{"compound": "interstitial H at the Σ5 (210)[001] symmetric tilt grain boundary in NiAl with the CsCl structure", "system": "lowest-energy interstitial site, one solute atom per 0.73 nm²", "method": "DFT-r2SCAN", "remark": "not checked against measurements", "solute segregation energy from a bulk interstitial position in NiAl (negative for binding) [eV]": -0.69}